{"formula": "the reaction Ir(CH2CHCH2)(CO)* → Ir(CO)* + CH2CHCH2* on Ir(111)", "xc": "optB88-vdW//rev-vdW-DF2", "remark": "this method puts whole depositions too far uphill", "reaction energy (each species adsorbed separately) [eV]": 0.28}
{"formula": "bare Ru(0001) surface", "case": "reaction Ru(EtCp)2 → C14H17Ru* + H* (by C-H scission; Ru(EtCp)2 = bis(ethylcyclopentadienyl)ruthenium) at a full inhibitor layer of butylamine (bound by BuNH2 → C4H10N* + ½ H2; 2.5 per nm²), simulation cell cross-section 1.57 nm²", "xc": "rev-vdW-DF2//r2SCAN+rVV10", "remark": "not checked against measurements", "reaction energy (from the separated reactants to the adsorbed products) [eV]": -0.37}
{"formula": "MoOCl(ads) → MoCl(ads) + O(ads) on the Mo(110) surface", "xc": "optB88-vdW//rev-vdW-DF2", "remark": "this method puts whole depositions too far uphill", "reaction energy (each species adsorbed separately) [eV]": -0.03}
{"formula": "methylated amorphous SiO2 (a model of SiOCH), with 2.8 Si-CH3 and 1.4 OH per nm², carrying the product of O-H* + Ru(C6H6)(chd) → O-Ru(C6H6)(chd·H)*", "case": "reaction Ru(C6H6)(chd·H)* + H2 → RuH(C6H6)(chd·H)* + H* (with that H on an atom that held the fragment), simulation cell cross-section 1.45 nm²", "xc": "optB88-vdW//r2SCAN+rVV10", "remark": "not checked against measurements; a product has no bond to the surface, and might desorb; one patch of a glass that a learned potential made; other bonds change too; the slab may have a lower form", "reaction energy (from the separated reactants to the adsorbed products) [eV]": -0.31}